Simulation summary

Crystal  Space group  Method  Result
tetragonal Zr3Pt2  P4/mbm, #127  r²SCAN  ε″ (interband, 3 eV) 10; ε″ (interband, 5 eV) 8.9
cubic perovskite CaNiH3  -  r²SCAN  ε″ (interband, 3 eV) 4.9; ε″ (interband, 5 eV) 3.6
tetragonal Mg2Ir5B2As  P4/mbm, #127  r²SCAN  ε″ (interband, 3 eV) 15; ε″ (interband, 5 eV) 9.4
orthorhombic Sr3Zn4Ga4  Immm, #71  r²SCAN  ε″ (interband, 0.5 eV) 52; ε″ (interband, 0.75 eV) 33; ε″ (interband, 1 eV) 30; ε″ (interband, 1.25 eV) 18; ε″ (interband, 1.5 eV) 17; ε″ (interband, 2 eV) 13
rhombohedral Pt3Au2  R-3m, #166  r²SCAN  ε″ (interband, 0.5 eV) 88; ε″ (interband, 0.75 eV) 54; ε″ (interband, 1 eV) 39; ε″ (interband, 1.25 eV) 31; ε″ (interband, 1.5 eV) 26; ε″ (interband, 2 eV) 18
L10 iron palladium  -  r²SCAN  ε″ (interband, 3 eV) 12; ε″ (interband, 5 eV) 6.1
tetragonal CaRhB  P4/nmm, #129  r2SCAN+rVV10  ε″ (interband, 0.5 eV) 62; ε″ (interband, 0.75 eV) 42; ε″ (interband, 1 eV) 33; ε″ (interband, 1.25 eV) 20; ε″ (interband, 1.5 eV) 13; ε″ (interband, 2 eV) 11
monoclinic CaZr4S8  C2/m, #12  r²SCAN  ε″ (interband, 3 eV) 5.1; ε″ (interband, 5 eV) 4.6
rhombohedral ordered Pt2Sn0.5Si0.5  R-3m, #166  r²SCAN  ε″ (interband, 0.5 eV) 30; ε″ (interband, 0.75 eV) 26; ε″ (interband, 1 eV) 31; ε″ (interband, 1.25 eV) 32; ε″ (interband, 1.5 eV) 32; ε″ (interband, 2 eV) 20
monoclinic Y6Bi2SbTe3  C2/m, #12  r2SCAN+rVV10  ε″ (interband, 0.5 eV) 5.6; ε″ (interband, 0.75 eV) 1.7; ε″ (interband, 1 eV) 0.85; ε″ (interband, 1.25 eV) 1.0; ε″ (interband, 1.5 eV) 2.7; ε″ (interband, 2 eV) 5.4
tetragonal SrPdAuGa2  I-4m2, #119  r²SCAN  ε″ (interband, 3 eV) 5.0; ε″ (interband, 5 eV) 5.4
Ca2CuGa3  Cm  r²SCAN  ε″ (interband, 0.5 eV) 23; ε″ (interband, 0.75 eV) 29; ε″ (interband, 1 eV) 29; ε″ (interband, 1.25 eV) 22; ε″ (interband, 1.5 eV) 20; ε″ (interband, 2 eV) 22